First-principles data

Formula  Space group  System  Method  Strain normal to the (0001) plane [%]
ZrTiSnS6  R3  -1% biaxial strain in the (0001) plane  HSE06+D3  0.501
3R-YCuO$_2$  -  (0001) in-plane biaxial strain of +3%  HSE06  -1.786